crystal	space group	method	remark	energy of mixing from Ga2AlAs3 and Ga2ScAs3 in the Cm structure [meV/atom]
Ga4ScAlAs6	Cm, #8	PW91	doubtful: it includes the strain energy of another functional's geometry	4.604